compound & symmetry & system & method & remark & result \\
\hline
titanium tungsten carbide TiWC & P3m1, No. 156 & (11-20) slab, thickness t = 7.5 Å & PET-MAD-S 1.6 (machine-learned potential) & - & surface energy 3.73 J/m2 \\
tetragonal diiron arsenide & - & (100) slab, thickness t = 9.2 Å & DFT-PBEsol & - & work function 4.64 eV \\
PbSiCSn & Pmm2, No. 25 & - & vdW-DF-cx & - & calculated band gap 0.00 eV \\
Al2TeSe & - & nanosheet & DFT (LDA) & doubtful & electron affinity 3.65 eV \\